DFT results

r2SCAN meta-GGA gives ZnAt2 (I-42d) an elastic stiffness coefficient c13 of 9.67 GPa, an elastic stiffness coefficient c33 of 18.10 GPa, an elastic stiffness coefficient c44 of 11.12 GPa, a Poisson's ratio (Hill) of 0.230, a longitudinal sound velocity v_l (polycrystalline) of 1.647 km s⁻¹ and a speed of sound (shear waves, polycrystal) of 0.975 km s⁻¹. r²SCAN+D3(BJ) gives BiSbSeTe2 (R3m) an elastic stiffness coefficient c13 of 19.21 GPa, an elastic stiffness coefficient c33 of 34.70 GPa, an elastic stiffness coefficient c44 of 20.08 GPa and a Poisson's ratio (Hill) of 0.238.